DFT results

Mo2RuCo3 (No. 166) by PET-OMat-S (machine-learned potential) → bulk modulus K 233 GPa
MnAl4 (No. 87) by r²SCAN (remark: doubtful) → cell volume per atom 14.7 Å^3/atom
MgPb4S5 (No. 166), under uniaxial strain of -0.5% in the [11-20] direction by r²SCAN → calculated minimum direct band gap 0.938 eV
Sn2ZrS4Te2 (P-3m1) by HSE → density of states N(E) averaged over approximately E_F ± 0.2 eV 0.183 states/eV per atom
Co2ScO6 (No. 162) by HSE → total magnetic moment per atom 0.33 μB/atom
Li3CrH6 (C2/m) by GAM (remark: doubtful) → directional harmonic mean hole mass ⟨1/m_h*⟩⁻¹ 4.373 m0
Zn2AlNS2 (No. 36) by r²SCAN → CBM effective mass 0.23 m0
ordered RbZn0.5Cd0.5As (No. 115) by PET-OMat-S (machine-learned potential) (remark: without LO-TO splitting) → highest-frequency Γ mode without LO–TO splitting 173 cm-1